Calculated properties

According to HSE06 on r2SCAN geometries, the recoil ejection of O from the surface of bare (001)-oriented monoclinic HfO2, reconstructed (O recoil perpendicular to and away from the surface, site 2.13 Å below the outermost atom, 4 O–Hf surface bonds, cell area 1.06 nm², 0 K) (remark: not checked against measurements) has an unrelaxed binding energy of O (cost of removal as a neutral atom, all atoms fixed) of 9.29 eV.

According to PBEsol on r2SCAN geometries, the recoil ejection of Pt from the surface of bare Pt(111) (kick 25° from the outward normal at a random open azimuth to the Pt atom, which has 9 Pt-Pt bonds to the surface and is outermost, 0.80 nm² cell at 0 K) (remark: the same calculation in r2SCAN missed its lab check on differences between elements' cohesive energies) has an unrelaxed binding energy of Pt (cost of removal as a neutral atom, all atoms fixed) of 7.94 eV.

According to r2SCAN, the recoil ejection of H from the surface of beta-Si3N4(0001) covered with 6.0 NH2 and 6.0 NH per square nanometre, then with 1.3 HF per square nanometre added (kick along the outward normal to the H atom and not to its ligands, which has 1 H-F bond to the surface or its ligands and lies 1.54 Å below the highest atom, 1.50 nm² cell at 0 K) (remark: not checked against measurements) has an unrelaxed binding energy of H (cost of removal as a neutral atom, all atoms fixed) of 5.42 eV.

At the PBEsol on r2SCAN geometries level, the recoil ejection of Ti from the surface of (100) surface of TiN, initially bare, with 11.2 oxygen atoms added per square nanometer (outward normal kick, Ti site with 1 Ti-N and 4 Ti-O bonds to the surface, 0.42 Å down from the uppermost atom, 0.71 nm² surface cell at 0 K) (remark: not checked against measurements; the free atom's calculated spin isn't the real one's) shows an unrelaxed binding energy of Ti (cost of removal as a neutral atom, all atoms fixed) of 19.29 eV.

According to r2SCAN+rVV10 on r2SCAN geometries, the recoil ejection of F from the surface of clean Ge(100)-p(2×2) buckled-dimer surface after addition of 15.6 F atoms per nm² (topmost F, bonded to 1 surface Ge atom, initial velocity along the outward normal, 1.28 nm² supercell, T = 0 K) (remark: the same calculation in r2SCAN missed its lab check on differences between elements' cohesive energies) has an unrelaxed binding energy of F (cost of removal as a neutral atom, all atoms fixed) of 5.08 eV.

According to PBEsol on r2SCAN geometries, the recoil ejection of O from the surface of initially bare cubic TaN(100), then modified (added O: 2.6 per nm²) (topmost O, bonded to 1 surface Ta atom, initial velocity along the outward normal, 0.77 nm² supercell, T = 0 K) (remark: not checked against measurements; may be of another electronic state than r2SCAN's) has an unrelaxed binding energy of O (cost of removal as a neutral atom, all atoms fixed) of 9.12 eV.

According to r2SCAN+rVV10 on r2SCAN geometries, the recoil ejection of O from the surface of fluorinated anatase TiO2(101), with 5.2 terminal F and 5.2 bridging F per nm² (O recoil perpendicular to and away from the surface, site 1.99 Å below the outermost atom, 3 O–Ti surface bonds, cell area 1.16 nm², 0 K) (remark: not checked against measurements) has an unrelaxed binding energy of O (cost of removal as a neutral atom, all atoms fixed) of 8.68 eV.

According to RPBE on r2SCAN geometries, the recoil ejection of I from the surface of initially clean Cu(111) with 1.5 I atoms added per nm² (topmost I, bonded to 3 Cu atoms of the slab, initial velocity along the outward normal, 0.66 nm² supercell, T = 0 K) (remark: the same calculation in r2SCAN missed its lab check on differences between elements' cohesive energies) has an unrelaxed binding energy of I (cost of removal as a neutral atom, all atoms fixed) of 2.29 eV.

According to RPBE on r2SCAN geometries, the recoil ejection of SiBr from the surface of H-terminated Si(100)-(2×1) (initially one H per dimer atom) with 1.7 H atoms per nm² replaced by Br (COM kick to SiBr along the outward normal, 3 Si-Si bonds to slab, group's Si at depth 2.08 Å from topmost atom, A_cell = 1.18 nm², T = 0 K) (remark: the same calculation in r2SCAN missed its lab check on differences between elements' cohesive energies) has an energy to remove a neutral SiBr fragment to infinity without any relaxation of 5.66 eV.

At the r2SCAN+rVV10 on r2SCAN geometries level, the recoil ejection of MoF from the surface of MoS2 monolayer with S partially exchanged for F (2.9 × 10¹⁴ cm⁻²) (kick along the outward surface normal applied to MoF as a unit, bridging ligands included, 3 Mo-S, 2 Mo-F and 1 F-Mo surface bonds, Mo 1.51 Å beneath the topmost atom, 1.40 nm² supercell, T = 0 K) (remark: not checked against measurements) shows an energy to remove a neutral MoF fragment to infinity without any relaxation of 8.69 eV.

At the HSE06 on r2SCAN geometries level, the recoil ejection of B from the surface of substrate-free single-layer h-BN (topmost B, bonded to 3 N atoms of the slab, initial velocity along the outward normal, 4.06 nm² supercell, T = 0 K) (remark: not checked against measurements) shows an unrelaxed binding energy of B (cost of removal as a neutral atom, all atoms fixed) of 17.37 eV.

According to RPBE on r2SCAN geometries, the recoil ejection of C from the surface of diamond(111), with one H on each top C atom (kick along the outward normal to the C atom, which has 4 C-C bonds to the surface and lies 1.59 Å below the highest atom, 0.88 nm² cell at 0 K) (remark: the same calculation in r2SCAN missed its lab check on differences between elements' cohesive energies) has an unrelaxed binding energy of C (cost of removal as a neutral atom, all atoms fixed) of 14.88 eV.

At the r2SCAN+rVV10 on r2SCAN geometries level, the recoil ejection of F from the surface of initially bare Mo(110), then modified (added F: 3.6 per nm²) (kick along the outward normal to the F atom, which has 3 F-Mo bonds to the surface and is outermost, 0.84 nm² cell at 0 K) (remark: the same calculation in r2SCAN missed its lab check on differences between elements' cohesive energies) shows an unrelaxed binding energy of F (cost of removal as a neutral atom, all atoms fixed) of 5.49 eV.

At the PBEsol on r2SCAN geometries level, the recoil ejection of WCl from the surface of initially clean W(110) with 10.6 Cl atoms added per nm² (COM kick to WCl along the outward normal, 10 W-W bonds to slab, group's W at depth 2.38 Å from topmost atom, A_cell = 0.85 nm², T = 0 K) (remark: the same calculation in r2SCAN missed its lab check on differences between elements' cohesive energies) shows an energy to remove a neutral WCl fragment to infinity without any relaxation of 9.76 eV.

According to PBEsol on r2SCAN geometries, the recoil ejection of Cl from the surface of rearranged amorphous Al2O3 with OH, then modified by adding 0.9 HCl per nm² (Cl atom 0.34 Å below the topmost atom, with 1 Cl-Al bond to the surface, recoil along the outward surface normal, 1.11 nm² cell, 0 K) (remark: not checked against measurements; a learned potential made the glass) has an unrelaxed binding energy of Cl (cost of removal as a neutral atom, all atoms fixed) of 5.51 eV.

According to r2SCAN, the recoil ejection of GeCl from the surface of Si0.5Ge0.5(100)-(2×1) with one H on each dimer atom, then H replaced by Cl at 6.5 per nm² (outward normal recoil direction for the entire GeCl unit, held by 2 Ge-Ge and 1 Ge-Si bonds to the surface, Ge 2.05 Å below the uppermost atom, 1.22 nm² slab at 0 K) (remark: not checked against measurements) has an energy to remove a neutral GeCl fragment to infinity without any relaxation of 5.07 eV.

According to r2SCAN+rVV10 on r2SCAN geometries, the recoil ejection of AlBr from the surface of initially bare Al(111), then modified (added Br: 1.2 per nm²) (kick along the outward normal to the group AlBr as a whole, which has 6 Al-Al bonds to the surface and whose Al lies 2.37 Å below the highest atom, 0.83 nm² cell at 0 K) (remark: the same calculation in r2SCAN missed its lab check on differences between elements' cohesive energies) has an energy to remove a neutral AlBr fragment to infinity without any relaxation of 2.74 eV.

At the PBEsol on r2SCAN geometries level, the recoil ejection of O from the surface of fluorinated rutile SnO2(110), with 4.7 terminal F and 4.7 bridging F per nm² (O recoil perpendicular to and away from the surface, site 2.02 Å below the outermost atom, 3 O–Sn surface bonds, cell area 1.29 nm², 0 K) (remark: not checked against measurements) shows an unrelaxed binding energy of O (cost of removal as a neutral atom, all atoms fixed) of 7.12 eV.

At the RPBE on r2SCAN geometries level, the recoil ejection of MgF from the surface of (100) surface of MgO, initially bare, where 0.7 O per nm² are each replaced by 2 F (kick along the outward surface normal applied to MgF as a unit, bridging ligands included, 4 Mg-O, 1 Mg-F and 1 F-Mg surface bonds, Mg 1.41 Å beneath the topmost atom, 1.41 nm² supercell, T = 0 K) (remark: not checked against measurements) shows an energy to remove a neutral MgF fragment to infinity without any relaxation of 7.66 eV.

At the HSE06 on r2SCAN geometries level, the recoil ejection of Si(CH3)3 from the surface of α-cristobalite SiO2(101) with 2.4 OSiMe3 and 2.4 OH per nm² (kick along the outward normal to the group Si(CH3)3 as a whole, which has 1 Si-O bond to the surface and whose Si lies 2.25 Å below the highest atom, 1.63 nm² cell at 0 K) (remark: not checked against measurements) shows an energy to remove a neutral Si(CH3)3 fragment to infinity without any relaxation of 5.79 eV.